{"compound": "a-InGaZnO (In:Ga:Zn = 4:1:1)", "system": "Zn atom (neighbours O at 1.92, 2.06 and 2.13 Å; H at 1.56 Å; nearest metal Ga at 2.93 Å; 1.56 Å from the defect) at interstitial H (charge -1; as H on metal; nearest metals Zn at 1.6 Å, In at 2.4 Å, Ga at 2.9 Å, In at 3.0 Å and In at 3.0 Å)", "method": "LAK ΔSCF on r2SCAN geometries", "remark": "not checked against measurements; a learned potential made the glass; usually not the lowest form at this charge; without the cell's charged background, about 0.2 eV higher per unit of positive charge", "Zn 2p XPS binding energy shift vs. the mean over Zn atoms in the defect-free film [eV]": -0.18}
{"compound": "Ga-Zn-O in the amorphous phase (Ga:Zn at. ratio 1:2)", "system": "Zn atom (neighbours O at 1.90, 1.94 and 2.09 Å; H at 1.68 Å; nearest metal Zn at 3.04 Å; 1.68 Å from the defect) at an O vacancy holding one H (charge +1; as H on metal; the missing O was bonded to 1 Ga and 3 Zn; nearest metals Zn at 1.7 Å, Zn at 2.3 Å, Zn at 2.5 Å, Zn at 2.6 Å and Ga at 3.3 Å)", "method": "r2SCAN ΔSCF", "remark": "not checked against measurements; a learned potential made the glass; includes a lasting rearrangement of the glass; without the cell's charged background, about 0.2 eV higher per unit of positive charge", "Zn 2p XPS binding energy shift vs. the mean over Zn atoms in the defect-free film [eV]": -0.03}
{"compound": "amorphous In-Ga-Zn oxide (In:Ga:Zn = 3:1:2)", "system": "nearest metal to an H on metal at an O vacancy holding one H (charge +1)", "method": "r2SCAN ΔSCF", "remark": "not checked against measurements; a learned potential made the glass; without the cell's charged background, about 0.2 eV higher per unit of positive charge; some sites include a lasting rearrangement of the glass", "mean Zn 2p core-level binding-energy shift over 9 Zn sites (relative to the Zn mean in the defect-free film) [eV]": 0.30, "lowest Zn 2p binding energy shift among 9 Zn sites with respect to the Zn average in the defect-free film [eV]": 0.00, "Zn 2p core-level binding energy shift relative to the Zn average in the defect-free film (maximum over 9 sites where the atom is Zn) [eV]": 0.55}
{"compound": "a-InGaZnO (In:Ga:Zn = 4:2:3)", "system": "Zn atom (neighbours O at 1.94, 1.94 and 2.06 Å; H at 1.58 Å; nearest metal Zn at 2.87 Å; 1.58 Å from the defect) at interstitial H (charge -1; as H on metal; nearest metals Zn at 1.6 Å, In at 2.0 Å, Zn at 2.7 Å, Zn at 2.8 Å and Zn at 3.1 Å)", "method": "r2SCAN ΔSCF", "remark": "not checked against measurements; a learned potential made the glass; usually not the lowest form at this charge; includes a lasting rearrangement of the glass; without the cell's charged background, about 0.2 eV higher per unit of positive charge", "Zn 2p XPS binding energy shift vs. the mean over Zn atoms in the defect-free film [eV]": 0.11}
{"compound": "In-Zn-O in the amorphous phase (In:Zn at. ratio 2:1)", "system": "Zn atom (with a share of the trapped electrons; neighbours O at 1.94, 1.94 and 2.29 Å; nearest metal In at 2.72 Å; 2.82 Å from the defect) at an O vacancy holding one H (charge -1; as H on metal; the missing O was bonded to 4 In; nearest metals In at 1.7 Å, In at 2.4 Å, In at 2.5 Å, In at 2.5 Å and Zn at 2.8 Å)", "method": "HSE06 ΔSCF on r2SCAN geometries", "remark": "not checked against measurements; a learned potential made the glass; it may ionize in a larger cell; metals trap two of the electrons, and in HSE06 such forms are almost never as stable as charge +1; includes a lasting rearrangement of the glass; without the cell's charged background, about 0.2 eV higher per unit of positive charge", "Zn 2p XPS binding energy shift vs. the mean over Zn atoms in the defect-free film [eV]": 0.24}
{"compound": "a-InGaZnO (In:Ga:Zn = 1:1:2)", "system": "Zn atom (neighbours O at 2.00, 2.07, 2.15 and 2.34 Å; H at 1.64 Å; nearest metal In at 3.02 Å; 1.64 Å from the defect) at an O vacancy holding one H (charge -1; as H on metal; the missing O was bonded to 1 In and 3 Zn; nearest metals Zn at 1.7 Å, In at 1.8 Å, Zn at 2.2 Å, Zn at 2.5 Å and Zn at 3.5 Å)", "method": "r2SCAN ΔSCF", "remark": "not checked against measurements; a learned potential made the glass; it may ionize in a larger cell; metals trap two of the electrons, and in HSE06 such forms are almost never as stable as charge +1; without the cell's charged background, about 0.2 eV higher per unit of positive charge", "Zn 2p XPS binding energy shift vs. the mean over Zn atoms in the defect-free film [eV]": 0.06}
{"compound": "amorphous InGaZnO4 with a low mass density of 4.75 g cm⁻³", "system": "metal atom (of those within 4 Å) whose 1s level changes most at interstitial H (charge +1)", "method": "r2SCAN ΔSCF", "remark": "not checked against measurements; a learned potential made the glass; without the cell's charged background, about 0.2 eV higher per unit of positive charge; some sites aren't minima in HSE06; some sites include a lasting rearrangement of the glass", "mean Zn 2p core-level binding-energy shift over 12 Zn sites (relative to the Zn mean in the defect-free film) [eV]": 0.38, "lowest Zn 2p binding energy shift among 12 Zn sites with respect to the Zn average in the defect-free film [eV]": -0.20, "Zn 2p core-level binding energy shift relative to the Zn average in the defect-free film (maximum over 12 sites where the atom is Zn) [eV]": 0.91, "avg. ΔBE(Zn 2p) (5 sites bonded to 3 O, vs. mean Zn BE of the defect-free film) [eV]": 0.61}
{"compound": "In-Zn-O in the amorphous phase (In:Zn at. ratio 5:1)", "system": "Zn atom (with a share of the trapped electrons; neighbours O at 1.94, 1.96 and 2.06 Å; nearest metal In at 2.65 Å; 4.12 Å from the defect) at interstitial H (charge -1; as a hydroxyl; nearest metals In at 2.5 Å, In at 2.6 Å, In at 2.6 Å, In at 2.8 Å and In at 2.9 Å)", "method": "LAK ΔSCF on r2SCAN geometries", "remark": "not checked against measurements; a learned potential made the glass; it may ionize in a larger cell; metals trap two of the electrons, and in HSE06 such forms are almost never as stable as charge +1; without the cell's charged background, about 0.2 eV higher per unit of positive charge", "Zn 2p XPS binding energy shift vs. the mean over Zn atoms in the defect-free film [eV]": -0.21}
{"compound": "a-InGaZnO (In:Ga:Zn = 5:1:6)", "system": "Zn atom (neighbours O at 1.94, 2.01 and 2.10 Å; H at 1.58 Å; nearest metal Zn at 2.73 Å; 1.58 Å from the defect) at interstitial H (charge -1; as H on metal; nearest metals Zn at 1.6 Å, In at 2.6 Å, Zn at 2.7 Å, Ga at 3.1 Å and Zn at 3.1 Å)", "method": "HSE06 ΔSCF on r2SCAN geometries", "remark": "not checked against measurements; a learned potential made the glass; usually not the lowest form at this charge; includes a lasting rearrangement of the glass; without the cell's charged background, about 0.2 eV higher per unit of positive charge", "Zn 2p XPS binding energy shift vs. the mean over Zn atoms in the defect-free film [eV]": 0.15}
{"compound": "amorphous In-Zn oxide (In:Zn = 1:5)", "system": "Zn atom (neighbours O at 1.94, 1.96, 1.96 and 2.11 Å; nearest metal Zn at 2.72 Å; 2.5 Å from the defect) at an O vacancy (charge +2; the missing O was bonded to 4 Zn; nearest metals Zn at 2.1 Å, Zn at 2.4 Å, Zn at 2.5 Å, Zn at 3.1 Å and Zn at 3.2 Å)", "method": "LAK ΔSCF on r2SCAN geometries", "remark": "not checked against measurements; a learned potential made the glass; includes a lasting rearrangement of the glass; without the cell's charged background, about 0.2 eV higher per unit of positive charge", "Zn 2p XPS binding energy shift vs. the mean over Zn atoms in the defect-free film [eV]": 0.32}
{"compound": "a-InGaZnO (In:Ga:Zn = 1:3:6)", "system": "Zn atom (neighbours O at 1.89, 2.04 and 2.06 Å; H at 1.66 Å; nearest metal Zn at 2.68 Å; 1.66 Å from the defect) at an O vacancy holding one H (charge +1; as H on metal; the missing O was bonded to 4 Zn; nearest metals Zn at 2.0 Å, Zn at 2.0 Å, Zn at 2.9 Å, Zn at 2.9 Å and Zn at 3.3 Å)", "method": "LAK ΔSCF on r2SCAN geometries", "remark": "not checked against measurements; a learned potential made the glass; without the cell's charged background, about 0.2 eV higher per unit of positive charge", "Zn 2p XPS binding energy shift vs. the mean over Zn atoms in the defect-free film [eV]": 0.68}
{"compound": "Ga-Zn-O in the amorphous phase (Ga:Zn at. ratio 1:1)", "system": "nearest metal to an H on metal at an O vacancy holding one H (charge -1; with two electrons trapped on metals)", "method": "HSE06 ΔSCF on r2SCAN geometries", "remark": "not checked against measurements; a learned potential made the glass; without the cell's charged background, about 0.2 eV higher per unit of positive charge; some sites may ionize in a larger cell; some sites aren't minima in HSE06; some sites include a lasting rearrangement of the glass", "mean Zn 2p core-level binding-energy shift over 11 Zn sites (relative to the Zn mean in the defect-free film) [eV]": -0.05, "lowest Zn 2p binding energy shift among 11 Zn sites with respect to the Zn average in the defect-free film [eV]": -0.49, "Zn 2p core-level binding energy shift relative to the Zn average in the defect-free film (maximum over 11 sites where the atom is Zn) [eV]": 0.53}
{"compound": "amorphous In-Ga-Zn oxide (In:Ga:Zn = 1:1:4)", "system": "nearest metal to an H on metal at interstitial H (charge -1)", "method": "LAK ΔSCF on r2SCAN geometries", "remark": "not checked against measurements; a learned potential made the glass; without the cell's charged background, about 0.2 eV higher per unit of positive charge; some sites include a lasting rearrangement of the glass; most sites probably have a lower form", "mean Zn 2p core-level binding-energy shift over 17 Zn sites (relative to the Zn mean in the defect-free film) [eV]": 0.10, "lowest Zn 2p binding energy shift among 17 Zn sites with respect to the Zn average in the defect-free film [eV]": -0.25, "Zn 2p core-level binding energy shift relative to the Zn average in the defect-free film (maximum over 17 sites where the atom is Zn) [eV]": 0.47}
{"compound": "a-InGaZnO (In:Ga:Zn = 1:2:1)", "system": "Zn atom (with a share of the trapped electrons; neighbours O at 1.93, 2.00 and 2.05 Å; nearest metal Zn at 2.53 Å; 3.89 Å from the defect) at interstitial H (charge -1; as a hydroxyl; nearest metals Ga at 2.5 Å, In at 2.7 Å, In at 3.0 Å, Ga at 3.1 Å and Zn at 3.1 Å)", "method": "LAK ΔSCF on r2SCAN geometries", "remark": "not checked against measurements; a learned potential made the glass; it may ionize in a larger cell; metals trap two of the electrons, and in HSE06 such forms are almost never as stable as charge +1; without the cell's charged background, about 0.2 eV higher per unit of positive charge", "Zn 2p XPS binding energy shift vs. the mean over Zn atoms in the defect-free film [eV]": -0.68}
{"compound": "amorphous Al2O3 on amorphous InGaZnO4", "system": "Zn atom (bonded to 4 O at 1.95 to 2.17 Å and 1 F at 2.11 Å; bonded to the added F; 4.0 Å into the amorphous InGaZnO4 from the interface) at Sn on Ga's site with added F (charge 0; 2.8 Å into the amorphous InGaZnO4 from the interface) in a stack", "method": "PBEsol ΔSCF on HSE06 geometries", "remark": "atoms' shifts narrowly missed their lab check; one small model of the interface; includes a wider rearrangement of the stack", "Zn 2p core-level shift relative to the same atom in the defect-free structure [eV]": -0.23, "Zn 2p chemical shift due to initial-state effects, relative to the same atom in the defect-free system [eV]": -0.45, "Zn 2p ΔBE, final-state part (with defect minus without, same atom) [eV]": 0.22}
{"compound": "a-Al2O3 on a-InGaZn4O7", "system": "Zn atom (bonded to 3 O at 1.95 to 2.15 Å and 1 C at 2.13 Å; bonded to the added C; 2.0 Å into the amorphous InGaZn4O7 from the interface) at C on O's site with added H (charge 0; spin moment 1 μB; 1.4 Å into the amorphous InGaZn4O7 from the interface) in a stack", "method": "HSE06 ΔSCF", "remark": "atoms' shifts narrowly missed their lab check; one small model of the interface; the mean of any spin-split line; includes a wider rearrangement of the stack; atoms move off their sites", "Zn 2p core-level shift relative to the same atom in the defect-free structure [eV]": 0.14}
{"compound": "amorphous In-Zn oxide (In:Zn = 1:1)", "system": "Zn atom (neighbours O at 1.95, 1.96, 1.97 and 2.05 Å; nearest metal Zn at 3.03 Å), defect-free, quenched sample 7", "method": "HSE06 ΔSCF on r2SCAN geometries", "remark": "not checked against measurements; a learned potential made the glass", "Zn 2p XPS binding energy shift vs. the mean over Zn atoms in the defect-free film [eV]": -0.02}
{"compound": "amorphous Ga-Zn oxide (Ga:Zn = 2:1)", "system": "Zn atom (with a share of the trapped electrons; neighbours O at 1.95, 1.98 and 2.06 Å; nearest metal Ga at 2.31 Å; 2.45 Å from the defect) at interstitial H (charge -1; as a hydroxyl; nearest metals Zn at 2.2 Å, Zn at 2.5 Å, Ga at 2.5 Å, Ga at 2.7 Å and Ga at 2.7 Å)", "method": "r2SCAN ΔSCF", "remark": "not checked against measurements; a learned potential made the glass; the structure isn't a minimum in HSE06; metals trap two of the electrons; includes a lasting rearrangement of the glass; without the cell's charged background, about 0.2 eV higher per unit of positive charge", "Zn 2p XPS binding energy shift vs. the mean over Zn atoms in the defect-free film [eV]": -0.40}
{"compound": "cubic ZnS", "system": "P-for-S substitution, charge +3, atom: Zn with 3 S at 2.20 to 2.61 Å and 1 P at 2.35 Å, 2.4 Å from the defect", "method": "r2SCAN ΔSCF", "remark": "such values missed their lab check, which had only other elements", "Zn 2p core-electron binding energy shift (ΔCEBE) relative to the pristine lattice [eV]": 1.50, "initial-state component of the zinc 2p XPS chemical shift, referenced to the defect-free host [eV]": 1.71, "final-state contribution to the Zn 2p core-level shift relative to the perfect crystal [eV]": -0.21}
{"compound": "a-Al2O3 on a-In3GaZn2O8", "system": "Zn atom (bonded to 4 O at 1.91 to 2.00 Å; 2.4 Å from the defect's centre; 6.6 Å into the amorphous In3GaZn2O8 from the interface) at interstitial H (charge +1; 6.8 Å into the amorphous In3GaZn2O8 from the interface) in a stack", "method": "PBEsol ΔSCF on HSE06 geometries", "remark": "atoms' shifts narrowly missed their lab check; one small model of the interface", "Zn 2p core-level shift relative to the same atom in the defect-free structure [eV]": 0.71, "Zn 2p chemical shift due to initial-state effects, relative to the same atom in the defect-free system [eV]": 0.67, "Zn 2p ΔBE, final-state part (with defect minus without, same atom) [eV]": 0.04}
{"compound": "Ga-Zn-O in the amorphous phase (Ga:Zn at. ratio 1:5)", "system": "Zn atom (neighbours O at 1.94 and 2.13 Å; H at 1.70 Å; nearest metal Zn at 2.43 Å; 1.61 Å from the defect) at an O vacancy with one H 2.4 Å away (charge -1; as H on metal; the missing O was bonded to 4 Zn; the metals nearest to the vacant site are Zn at 1.6 Å, Zn at 1.6 Å, Zn at 1.8 Å, Zn at 2.3 Å and Zn at 3.2 Å)", "method": "r2SCAN ΔSCF", "remark": "not checked against measurements; a learned potential made the glass; the structure isn't a minimum in HSE06; it may ionize in a larger cell; metals trap two of the electrons, and in HSE06 such forms are almost never as stable as charge +1; without the cell's charged background, about 0.2 eV higher per unit of positive charge", "Zn 2p XPS binding energy shift vs. the mean over Zn atoms in the defect-free film [eV]": -0.10}
{"compound": "In-Zn-O in the amorphous phase (In:Zn at. ratio 1:2)", "system": "Zn atom (with a share of the trapped electrons; neighbours O at 1.87, 1.89 and 1.89 Å; nearest metal Zn at 2.91 Å; 2.4 Å from the defect) at an O vacancy (charge 0; the missing O was bonded to 2 In and 2 Zn; nearest metals In at 1.5 Å, Zn at 1.9 Å, Zn at 2.4 Å, In at 2.5 Å and Zn at 2.9 Å)", "method": "r2SCAN ΔSCF", "remark": "not checked against measurements; a learned potential made the glass; includes a lasting rearrangement of the glass", "Zn 2p XPS binding energy shift vs. the mean over Zn atoms in the defect-free film [eV]": 0.19}
{"compound": "a-InGaZnO (In:Ga:Zn = 2:1:1)", "system": "Zn atom (neighbours O at 1.82, 1.95, 2.01 and 2.12 Å; nearest metal Ga at 2.83 Å; 3.87 Å from the defect) at interstitial H (charge +1; as a hydroxyl; nearest metals Zn at 2.5 Å, In at 2.5 Å, Ga at 2.7 Å, In at 2.7 Å and In at 2.9 Å)", "method": "LAK ΔSCF on r2SCAN geometries", "remark": "not checked against measurements; a learned potential made the glass; includes a lasting rearrangement of the glass; without the cell's charged background, about 0.2 eV higher per unit of positive charge", "Zn 2p XPS binding energy shift vs. the mean over Zn atoms in the defect-free film [eV]": -0.05}